Calculated properties

1. SrCaGa4O8 (Imm2): r2SCAN meta-GGA Sr-site V_zz -6.94 ×10²¹ V/m², strontium electric field gradient (EFG) asymmetry parameter 0.59, size of the Sr NMR quadrupolar coupling C_Q 51.2 MHz, highest nuclear quadrupole resonance frequency of strontium 8.28 MHz, Ca-site V_zz -2.81 ×10²¹ V/m², calcium electric field gradient (EFG) asymmetry parameter 0.62
2. chromium aluminum silicide (Cr2AlSi3) (No. 99): r2SCAN meta-GGA Al-site V_zz -1.50 ×10²¹ V/m², aluminum electric field gradient (EFG) asymmetry parameter 0.00, size of the Al NMR quadrupolar coupling C_Q 5.31 MHz, highest nuclear quadrupole resonance frequency of aluminum 1.59 MHz
3. rubidium lanthanum mercury sulfide (RbLaHgS3) (No. 63): r²SCAN+rVV10 Rb-site V_zz 0.50 ×10²¹ V/m², rubidium electric field gradient (EFG) asymmetry parameter 0.75, size of the Rb NMR quadrupolar coupling C_Q 1.61 MHz, highest nuclear quadrupole resonance frequency of rubidium 0.874 MHz, La-site V_zz -4.75 ×10²¹ V/m², lanthanum electric field gradient (EFG) asymmetry parameter 0.82
4. C8H2O4Cl4 (P21/c): r²SCAN+rVV10 H-site V_zz 2.44 ×10²¹ V/m², hydrogen electric field gradient (EFG) asymmetry parameter 0.11, size of the H NMR quadrupolar coupling C_Q 0.169 MHz, highest nuclear quadrupole resonance frequency of hydrogen 0.131 MHz
5. titanium zinc tin nitride (Ti4ZnSnN2) (No. 187): r2SCAN meta-GGA N-site V_zz -0.02 ×10²¹ V/m²
6. cesium strontium uranium oxide (Cs3Sr2UO6) (No. 12): r²SCAN+U Sr-site V_zz 8.98 ×10²¹ V/m², strontium electric field gradient (EFG) asymmetry parameter 0.07, size of the Sr NMR quadrupolar coupling C_Q 66.2 MHz, highest nuclear quadrupole resonance frequency of strontium 11.0 MHz
7. KRh2SbP (I4mm): r2SCAN meta-GGA Sb-site V_zz -14.1 ×10²¹ V/m², antimony electric field gradient (EFG) asymmetry parameter 0.00, size of the Sb NMR quadrupolar coupling C_Q 185 MHz, highest nuclear quadrupole resonance frequency of antimony 55.6 MHz, P-site V_zz -2.05 ×10²¹ V/m², phosphorus electric field gradient (EFG) asymmetry parameter 0.00
8. YTi(PO4)2 (No. 5): r²SCAN+U P-site V_zz 1.12 ×10²¹ V/m², phosphorus electric field gradient (EFG) asymmetry parameter 0.86
9. francium copper americium sulfide (FrCuAm2S4) (No. 63): r²SCAN+rVV10 Fr-site V_zz 15.1 ×10²¹ V/m², francium electric field gradient (EFG) asymmetry parameter 0.65, Cu-site V_zz -2.32 ×10²¹ V/m², copper electric field gradient (EFG) asymmetry parameter 0.53, size of the Cu NMR quadrupolar coupling C_Q 12.3 MHz, highest nuclear quadrupole resonance frequency of copper 6.44 MHz
10. lanthanum yttrium selenide (La5Y3Se8) (No. 166): r²SCAN+rVV10 Y-site V_zz 0.44 ×10²¹ V/m², yttrium electric field gradient (EFG) asymmetry parameter 0.69
11. titanium iron arsenide (TiFeAs) (No. 129): r2SCAN meta-GGA Ti-site V_zz -2.72 ×10²¹ V/m², titanium electric field gradient (EFG) asymmetry parameter 0.00, size of the Ti NMR quadrupolar coupling C_Q 16.3 MHz, highest nuclear quadrupole resonance frequency of titanium 3.48 MHz, Fe-site V_zz 1.25 ×10²¹ V/m², iron electric field gradient (EFG) asymmetry parameter 0.00
12. LaMg2GeSi (No. 107): r2SCAN meta-GGA Si-site V_zz 4.06 ×10²¹ V/m², silicon electric field gradient (EFG) asymmetry parameter 0.00